Calculated properties

When a cubic ScPt(110)/tetragonal NbAs(103) junction is calculated with r²SCAN+rVV10, the work of separation is 2.25 J/m², the shortest distance across is 2.49 Å and the contact potential is -1.22 eV.
We ran r²SCAN+rVV10 on a hexagonal ZnS(0001)B [4H polytype]/cubic GaP(111)A junction, fit 2 and found that its work of separation is 2.31 J/m², its shortest distance across is 2.27 Å and its interface dipole is 0.722 eV.
We ran r²SCAN+rVV10 on a cubic Ag(111)/monoclinic InTaO₄(010) junction (remark: this method failed a lab check: work of separation) and found that its work of separation is 1.03 J/m².
When a cubic TbHg(110)/monoclinic LiTa₃O₈(110) junction is calculated with r²SCAN+rVV10 (remark: this method failed a lab check: work of separation), the work of separation is 1.65 J/m².